[scalar-relativistic r2SCAN] an isolated pair of neutral Zr and Ag atoms, lowest electronic state found: HOMO eigenvalue at an interatomic distance of 2.2 Å = -3.60 eV, HOMO eigenvalue at an interatomic distance of 2.4 Å = -3.63 eV
[r2SCAN-D4//PBE0-D3(BJ)] gas-phase reaction GaCl2I → GaCl2 + I (remark: not checked against measurements): bond dissociation enthalpy, ΔH_298 = 273.2 kJ/mol
[LAK] one Y atom replacing Hf in the TiN(111)/o-Hf₀.₅Zr₀.₅O₂/TiN(111) structure with 5.6 added O per nm², 2.9 Å from the electrode's outer plane at interface 1, at a site bonded to 7 O, 6.3×10¹³ per cm² (remark: one site in one model; the oxide holds a little charge at the Fermi level; only its sign was checked against measurements): electron Schottky barrier shift (positive if the effective work function rises) = 0.11 eV
[ωB97M(2)//PBE0-D3(BJ)] gas-phase reaction WCl4(NH2)2 → WCl4(NH2) + NH2 (remark: not checked against measurements): bond dissociation enthalpy, ΔH_298 = 220.1 kJ/mol
[scalar-relativistic r2SCAN] an isolated pair of neutral Ne and Sr atoms, lowest electronic state found: relative energy E_rel of the second-lowest vs. the lowest electronic configuration found at 0.6 Å = 0.74 eV, relative energy E_rel of the second-lowest vs. the lowest electronic configuration found at 0.7 Å = 0.04 eV, relative energy E_rel of the second-lowest vs. the lowest electronic configuration found at 0.8 Å = 0.23 eV, relative energy E_rel of the second-lowest vs. the lowest electronic configuration found at 0.9 Å = 0.01 eV, relative energy E_rel of the second-lowest vs. the lowest electronic configuration found at 1 Å = 0.57 eV, relative energy E_rel of the second-lowest vs. the lowest electronic configuration found at 1.1 Å = 0.82 eV
[transition-state theory on HSE06-D3(BJ)//r2SCAN+rVV10] amorphous Ta₂O₅ surface bearing 4.7 OH groups per nm², reaction O-H* + Ru(EtCp)2 → O-Ru(EtCp)* + EtCpH (Ru(EtCp)2 = bis(ethylcyclopentadienyl)ruthenium) at a full inhibitor layer of acetylacetone (enol) (bound by Hacac + OH* → C5H7O2* + H2O; 3.1 per nm²), less one molecule per cell,, 1.27 nm² cell, gas at 10 Pa (remark: not checked against measurements; a lower path may exist; one patch of a glass that a learned potential made; the slab has a lower form; with estimated vibrations): log10 of the net turnover frequency in s⁻¹ at 150 °C, neglecting competing reactions = -19.7, log10 of the net turnover frequency in s⁻¹ at 250 °C, neglecting competing reactions = -16.4, log10 of the net turnover frequency in s⁻¹ at 350 °C, neglecting competing reactions = -14.1
[ωB97M-V/C-PCM//B3LYP-D4 with no outer waters] aqueous-phase conversion of [La(H₂O)₉]³⁺ to [La(NH₃)(H₂O)₇]³⁺ by uptake of neutral NH₃ and loss of 2 H₂O (remark: the same calculation in ωB97M-V/SMD missed its lab check): base-10 logarithm of the binding constant K at 25 °C = -2.4
[transition-state theory on ωB97M-V//r2SCAN+rVV10] amorphous Al₂O₃ surface bearing 7.2 OH groups per nm², reaction C3H7Cl2OSi* + H* → C3H8Cl2OSi at a full inhibitor layer of trichloro(propyl)silane (bound by Si(nPr)Cl3 + H* → SiC3H7Cl2* + HCl; 2.7 per nm²), 1.11 nm² cell (remark: r2SCAN+rVV10 missed its lab check on layers' densities and losses; one patch of a glass that a learned potential made; the loss may only thin the layer; the slab has a lower form): log10 of the net turnover frequency in s⁻¹ at 150 °C, neglecting competing reactions = -2.4, log10 of the net turnover frequency in s⁻¹ at 250 °C, neglecting competing reactions = 1.6, log10 of the net turnover frequency in s⁻¹ at 350 °C, neglecting competing reactions = 4.2, log10 of the net turnover frequency in s⁻¹ at 450 °C, neglecting competing reactions = 6.1
[RPBE-D3//r2SCAN+rVV10] SiHMe3 adsorbed on hydroxylated anatase TiO2(001), with 4.7 terminal OH per nm², coverage 0.78 per nm², intact (remark: not checked against measurements; the real surface's reconstruction is left out): adsorption energy (negative if bound) = -0.57 eV
[r2SCAN+rVV10] AlN(0001), with three F for every four top Al atoms, etch step *AlF2 + HCl(g) → *AlF2-Cl + H (on 1 N) (HCl splitting its H-Cl bond), 1.00 nm² cell (remark: the polar slab has an unscreened field): ZPE contribution to the adsorption energy of the unreacted adsorbed state = 0.07 eV
[harmonic transition-state theory on RPBE//rev-vdW-DF2] splitting of chemisorbed SiBr₂I into adsorbed SiBr₂ and an iodine adatom on Si-terminated NbSi₂(101̄2): base-10 logarithm of the forward reaction rate constant in s⁻¹ at 200 °C = 11.5, base-10 logarithm of the forward reaction rate constant in s⁻¹ at 300 °C = 11.7, base-10 logarithm of the forward reaction rate constant in s⁻¹ at 400 °C = 11.8, log10 of the site-normalized backward rate constant in s⁻¹ at unit coverages, 300 °C = 8.4
[r2SCAN+rVV10] monoclinic HfO₂, space group P21/c, doped with beryllium (3.12% of cation sites) and containing 1.56% compensating oxygen vacancies, clamped to the polar phase's (111) plane at +2% biaxial strain, in its own lowest orientation, one quasi-random Hf31BeO63 cell (remark: not checked against measurements): orientationally averaged static dielectric constant, clamped cell = 18.3, ε_⊥ at constant strain (long axis ≈55°, twofold axis ≈55° to the film normal, normal within the obtuse monoclinic angle) = 18.6, ⟨ε_∞⟩ = 4.64, ε_min^S (static, smallest principal value) = 16.3, second-largest principal static permittivity at constant strain = 18.9, largest principal static dielectric constant at fixed strain = 19.9
[r2SCAN] amorphous In-Ga-Zn-O (In:Ga:Zn = 1:1:2), In atom (bonded to 6 O; 3.52 Å from the defect) at an O vacancy holding one H (charge +1; as H on metal; the missing O was bonded to 2 In and 2 Zn; nearest metals In at 1.9 Å, Zn at 2.5 Å, In at 2.6 Å, Zn at 3.0 Å and Zn at 3.4 Å) (remark: not checked against measurements; a learned potential made the glass; without the cell's charged background, about 0.2 eV higher per unit of positive charge; with the core hole its sign may differ): In 1s BE shift (initial state only) vs. mean In BE of the defect-free film = 0.11 eV, initial-state chemical shift of the In 1s XPS binding energy from the same atom's defect-free value = 0.12 eV
[LAK with a full core hole on r2SCAN geometries] a-InGaZnO₄ model prepared by cooling at 270 K/ps, random O atom, defect-free (remark: such values missed their lab check; a learned potential made the glass): mean of 32 site-resolved O K-edge NEXAFS onsets (threshold of 0.25 Mb, spectra broadened by 1 eV and calibrated to the experimental peak of ZnO) = 531.85 eV, 32-site minimum of the O K-shell photoabsorption threshold E_th (0.25 Mb crossing, 1 eV smearing, calibrated to the experimental ZnO peak position) = 530.57 eV, max E_onset of the O K edge (32 sites, σ_abs = 0.25 Mb, broadening 1 eV, aligned to exp. ZnO peak) = 532.70 eV, 1σ scatter of the O K-edge XAS onset over 32 sites = 0.49 eV, mean O K-edge absorption threshold energy over the 5 sites coordinated to 2 In and 1 Ga (defined at 0.25 Mb, 1 eV broadening, energy axis calibrated on the measured ZnO peak) = 531.60 eV, mean O K-edge absorption threshold energy over the 3 sites coordinated to 1 In and 2 Ga (defined at 0.25 Mb, 1 eV broadening, energy axis calibrated on the measured ZnO peak) = 532.33 eV
[PBE0-D3(BJ)] gas-phase reaction SiF3(OAc) → SiF3 + OAc: d_min(Si-O) to the leaving ligand in the reactant = 1.638 angstrom, d_max(Si-O) to the leaving ligand in the reactant = 2.832 angstrom, total bond order to the leaving ligand (Wiberg-Mayer analysis) = 0.76, reciprocal of the compliance constant of the bond that breaks = 435 N/m, Σq_Bader over the atoms of the leaving ligand, reactant state = -0.81 e, electronic bond dissociation energy without fragment relaxation = 525 kJ/mol
[ωB97M(2)//PBE0-D3(BJ)] gas-phase reaction BCl2(NHMe) → BHCl2 + HN=CH2 (remark: not checked against measurements): one-step enthalpic barrier at 298 K = 277.6 kJ/mol
[scalar-relativistic r2SCAN] free pair of neutral beryllium and zinc atoms, lowest electronic state found, the interaction energy over the bare nuclei's repulsion (remark: not checked against measurements): screening function Φ(R = 2.4 Å) = -0.000147
[r2SCAN+rVV10//rev-vdW-DF2] CH₂CCHCCH adsorbed at the (011) face of PtSi with Si termination (axis convention b < a < c) (remark: the same calculation in rev-vdW-DF2 missed its lab check on binding energies): harmonic-oscillator adsorption free energy at 10 Pa, 200 °C = -2.31 eV, harmonic-oscillator adsorption free energy at 10 Pa, 300 °C = -2.01 eV, harmonic-oscillator adsorption free energy at 10 Pa, 400 °C = -1.72 eV
[rev-vdW-DF2] alpha-cristobalite SiO₂ (101) surface carrying 4.9 × 10¹⁴ single silanols/cm², band of the symmetric C-H stretch of CH3 bonded to C (6 modes per cell) at the reacting site after the step O-H* + Mo(NtBu)2(NMe2)2 → O-Mo(NtBu)2(NMe2)* + HNMe2, 1.6 nm² cell (remark: not checked against measurements; the product may have lower forms): infrared intensity per cell for polarization perpendicular to the surface = 14 km/mol
[r2SCAN with HSE06 band edges] cubic In₂O₃, carbon interstitial, with the pure elements as reservoirs (remark: a lower state may be missing; an unsure finite-size correction; not checked against measurements): formation energy for E_F in the middle of the band gap = -0.42 eV, most stable charge state with the Fermi level at midgap = 4 e
[RPBE ΔSCF on r2SCAN+rVV10 geometries] adsorbate-free Ru (0001) facet, C atom (bonded to 3 H and C; one of 3 alike) of intact adsorbed tBuCOOH, coverage 0.99 per nm² (remark: not checked against measurements; the hole is probably overscreened in this small cell; a charge-transfer final state, so the main line may lie higher): core-level C 1s binding-energy shift (relative to C bonded to 3 H and C in gaseous tBuCOOH, after adding the adsorbate-free surface's work function) = -0.14 eV
[r2SCAN + T-matrix and Boltzmann transport] corundum-type Ga₂O₃, substitutional tantalum impurity at the gallium site, charge +2, no free-carrier scattering, 1e20 defects/cm³, 300 K, relaxation-time approximation (remark: this method missed its lab check on dopants that give free carriers; the defect's scattering is probably a little low): phonon frequency at 50% thermal conductivity accumulation = 2.3 THz, mean free path below which phonons carry 50% of the heat = 60 nm
[ωB97M-V//ωB97X-D3(BJ)] gaseous Rh(O2CH)3, name: tris(formato)rhodium: Rh 4d weight in the hole orbital created by vertical ionization = 78 %, O 2p weight in the hole orbital created by vertical ionization = 20 %, root-mean-square radius of the orbital emptied on vertical ionisation = 1.3 angstrom
[r2SCAN] amorphous In-Ga-Zn oxide (In:Ga:Zn = 3:1:2), O atom (bonded to 2 In, 1 Ga and 1 Zn; 3.06 Å from the defect) at an O vacancy (charge +2; the missing O was bonded to 2 In and 2 Zn; nearest metals Zn at 1.9 Å, In at 2.2 Å, In at 2.3 Å, Zn at 2.5 Å and In at 3.6 Å) (remark: such values missed their lab check; a learned potential made the glass; the sign means little, as η is near 1): ¹⁷O NMR quadrupolar coupling parameter C_Q = 3.50 MHz, asymmetry parameter η of the electric field gradient tensor = 0.91